DFT results

With r2SCAN+rVV10, we obtain for orthorhombic BaNa4Cl6 (space group Cmcm) (300 K) a frequency below which heat is carried in 100 nm grains (50%) of 67 cm-1 and a frequency below which heat is carried in 100 nm grains (90%) of 145 cm-1.